At the HSE06 hybrid DFT level, CdInSbS [R3m] shows a computed least direct gap of 0.28 eV and a computed band gap with spin-orbit coupling of 0.00 eV.
According to r2SCAN meta-GGA, Na5Pr4Ge4O16F [I-4] (remark: 4f levels left out) has a computed least direct gap of 4.55 eV.
According to HSE06 hybrid DFT, CdGa2Te2Se2 [C2, no. 5] has a computed least direct gap of 1.96 eV, a computed band gap with spin-orbit coupling of 1.79 eV and a computed least direct gap with spin-orbit coupling of 1.79 eV.
According to HSE06 hybrid DFT, thallium zinc beryllium fluoride (TlZnBe3F9) [P-6c2, no. 188] has a computed least direct gap of 6.53 eV, a computed band gap with spin-orbit coupling of 6.21 eV and a computed least direct gap with spin-orbit coupling of 6.29 eV.
At the HSE06 hybrid DFT level, Rb3GdBr2Cl4 [C2, no. 5] shows a computed least direct gap of 5.84 eV.
At the HSE06 hybrid DFT level, KAl(SeO4)2 [P-3] shows a computed least direct gap of 6.01 eV and a computed band gap with spin-orbit coupling of 5.85 eV.
At the HSE06 hybrid DFT level, Sr2Pt(OH)8 [P21/c] shows a computed least direct gap of 4.60 eV, a computed band gap with spin-orbit coupling of 4.56 eV and a computed least direct gap with spin-orbit coupling of 4.56 eV.
At the HSE06 hybrid DFT level, Fr2NpBr6 [Fm-3m] shows a computed least direct gap of 3.30 eV.